First-principles data

Compound & Symmetry & Functional & Formation enthalpy [eV atom⁻¹] & experimental value \\
\hline
F1 Sb1 Se2 Sn1 & P2₁/m, monoclinic & HSE06+D3 & -0.9 & - \\
Al1 Cu2 Zn1 & P4/mmm, tetragonal & r2SCAN meta-GGA & -0.2 & - \\
Ba1 Bi3 Ca2 & P6̄2m, hexagonal & rev-vdW-DF2 & -0.8 & - \\
Cd1 Rh2 Zr1 & Fm3̄m, cubic & HSE06 hybrid DFT & -0.8 & - \\
La1 O24 Sr7 Ta6 V2 & R3, rhombohedral & r2SCAN meta-GGA & -3.2 & - \\
Ge1 Mn1 O4 & Cmmm, orthorhombic & HSE06 hybrid DFT & -1.7 & - \\
Ba1 Ge2 P2 & P4₂mc, tetragonal & r2SCAN meta-GGA & -0.6 & - \\
Mo2 O11 V2 & R3̄m, rhombohedral & r2SCAN+U & -2.0 & - \\
Fe2 Ni1 & Cmcm, orthorhombic & r2SCAN meta-GGA & 0.0 & - \\
As1 K1 O7 P2 & C2/c, monoclinic & r2SCAN meta-GGA & -2.1 & - \\
Ga1 Pb2 Rh3 & P6/mmm, hexagonal & r2SCAN meta-GGA & -0.2 & - \\
4H-SiC & - & HSE06 hybrid DFT & -0.3 & formation enthalpy = -66.6 kJ/mol (4H) \\
Ge1 Na2 Pt2 & Immm, orthorhombic & r2SCAN meta-GGA & -0.5 & - \\
Nd3Th & R-3m & r2SCAN+rVV10 & 0.0 & - \\
O8 V2 W1 & P2₁2₁2₁, orthorhombic & r2SCAN+U & -2.2 & - \\
Cu2 F9 Mg1 Rb3 & Cmcm, orthorhombic & r2SCAN meta-GGA & -2.7 & - \\